DFT results

* a-HfO2 with an OH site density of 6.7 sites/nm², reaction O-[C3H9Si]* + Hf(MeCp)2Me2 → O-Hf(MeCp)2Me* + [C3H9Si]Me (Hf(MeCp)2Me2 = dimethylbis(methylcyclopentadienyl)hafnium) at a full inhibitor layer of (dimethylamino)trimethylsilane (bound by SiMe3(NMe2) + H* → SiC3H9* + C2H7N; 2.5 per nm²), less one molecule per cell,, 1.19 nm² cell, gas at 10 Pa: transition-state theory on optB88-vdW//r2SCAN+rVV10 (remark: not checked against measurements; a higher saddle may lie on the way; an unconfirmed saddle; one patch of a glass that a learned potential made; with estimated vibrations) log10 of the net rate per site in s⁻¹, ignoring competing reactions (150 °C) -30.1, log10 of the net rate per site in s⁻¹, ignoring competing reactions (250 °C) -24.6, log10 of the net rate per site in s⁻¹, ignoring competing reactions (350 °C) -21.1
* a-SiO2 in the dried state (surface concentration of free OH: 1.4/nm²) with Si sites that are strained and exposed, reaction [C6H6N]* + Ru(tmm)(CO)3 → [C6H6N]Ru(tmm)(CO)2* + CO (Ru(tmm)(CO)3 = tricarbonyl(trimethylenemethane)ruthenium) at a full inhibitor layer of aniline (bound by aniline → C6H6N* + H*; 1.4 per nm²), less one molecule per cell,, 1.45 nm² cell, gas at 10 Pa: transition-state theory on rev-vdW-DF2//r2SCAN+rVV10 (remark: not checked against measurements; an unconfirmed saddle; one patch of a glass that a learned potential made; the separated products may be too high; the slab has a lower form; with estimated vibrations) log10 of the net rate per site in s⁻¹, ignoring competing reactions (150 °C) -19.5, log10 of the net rate per site in s⁻¹, ignoring competing reactions (250 °C) -16.0, log10 of the net rate per site in s⁻¹, ignoring competing reactions (350 °C) -13.6
* β-Si3N4(0001) surface terminated with 6.0 OH nm⁻² and 6.0 NH nm⁻², reaction N-H* + Hf(NMe2)4 → N-Hf(NMe2)3* + HNMe2 (Hf(NMe2)4 = tetrakis(dimethylamido)hafnium), 1.50 nm² cell, gas at 10 Pa: transition-state theory on rev-vdW-DF2//r2SCAN+rVV10 (remark: this method missed its lab check on sticking probabilities; an upper limit; from a constrained structure, not a true saddle; other bonds change too; the final products' energy is unknown; the product isn't quite the equation's; the slab has a lower form; with estimated vibrations) log10 of the net rate per site in s⁻¹, ignoring competing reactions (150 °C) -1.9, log10 of the net rate per site in s⁻¹, ignoring competing reactions (250 °C) -2.1, log10 of the net rate per site in s⁻¹, ignoring competing reactions (350 °C) -2.2, log10 of the net rate per site in s⁻¹, ignoring competing reactions (450 °C) -2.2
* clean Ru(0001) surface, reaction RuO4 → RuO3* + O* at a full inhibitor layer of benzenethiol (bound by PhSH → C6H5* + S* + ½ H2; 1.9 per nm²), 1.57 nm² cell, gas at 10 Pa: transition-state theory on optB88-vdW//r2SCAN+rVV10 (remark: not checked against measurements; other bonds change too; with estimated vibrations) log10 of the net rate per site in s⁻¹, ignoring competing reactions (150 °C) 4.3, log10 of the net rate per site in s⁻¹, ignoring competing reactions (250 °C) 4.3, log10 of the net rate per site in s⁻¹, ignoring competing reactions (350 °C) 4.2
* bare W(110), reaction [C2H3O2]* + MoF6 → F* + [C2H3O2]MoF5* at a full inhibitor layer of acetic acid (bound by AcOH → C2H3O2* + ½ H2; 7.4 per nm²), less one molecule per cell,, 1.48 nm² cell, gas at 10 Pa: transition-state theory on r2SCAN+rVV10 (remark: not checked against measurements; each molecule is taken to wait as the bound ion; from a constrained structure, not a true saddle; its electronic state is in doubt; the adsorbed precursor is ionized, so this holds only at about one per cell; the final products' energy is unknown; with estimated vibrations) log10 of the net rate per site in s⁻¹, ignoring competing reactions (250 °C) -14.1, log10 of the net rate per site in s⁻¹, ignoring competing reactions (400 °C) -8.3, log10 of the net rate per site in s⁻¹, ignoring competing reactions (550 °C) -4.8
* amorphous Al2O3 with 7.2 OH per nm², reaction O-H* + Hf(NEtMe)4 → O-Hf(NEtMe)3* + HNEtMe (Hf(NEtMe)4 = tetrakis(ethylmethylamido)hafnium), 2.22 nm² cell, gas at 10 Pa: transition-state theory on ωB97M-V//r2SCAN+rVV10 (remark: r2SCAN+rVV10 missed its lab check on sticking probabilities; an upper limit; includes a surface proton's move; no saddle was found; one patch of a glass that a learned potential made; the slab has a lower form; with estimated vibrations) log10 of the net rate per site in s⁻¹, ignoring competing reactions (150 °C) 4.1, log10 of the net rate per site in s⁻¹, ignoring competing reactions (250 °C) 4.1, log10 of the net rate per site in s⁻¹, ignoring competing reactions (350 °C) 4.0, log10 of the net rate per site in s⁻¹, ignoring competing reactions (450 °C) 4.0